Simulation summary

We ran LAK on r²SCAN geometries on a hydroxyl's O at interstitial H (charge +1) in a-InGaZnO4 model prepared by cooling at 270 K/ps (remark: such values missed their lab check; a learned potential made the glass; some sites include a lasting rearrangement of the glass) and found that its mean magnitude of the ¹⁷O quadrupolar coupling constant C_Q over 32 sites is 5.75 MHz, its ¹⁷O C_Q magnitude (min of 32 sites) is 3.05 MHz, its max abs(C_Q) of ¹⁷O over 32 sites is 7.21 MHz, its site-to-site variation in the absolute ¹⁷O quadrupole coupling constant C_Q (1σ, 32 sites) is 0.95 MHz, its absolute value of C_Q(¹⁷O), averaged over the 6 sites with 2 In + 1 Zn coordination is 5.58 MHz and its absolute value of C_Q(¹⁷O), averaged over the 4 sites with 1 In + 1 Ga coordination is 6.29 MHz.